Computed values

Q: What does r2SCAN give for EuGe3 (europium germanide) [P63/mmc]?
A: The rms thermal displacement of Eu atoms parallel to c at 298 K is 0.151 Å, the root-mean-square displacement of europium perpendicular to the c axis at 298 K is 0.096 Å, the rms thermal displacement of Ge atoms parallel to c at 298 K is 0.118 Å and the root-mean-square displacement of germanium perpendicular to the c axis at 298 K is 0.101 Å.

Q: What does r2SCAN give for NbNiP2 [Pnma]?
A: The intrinsic resistivity at 300 K is 39.0 μΩ·cm.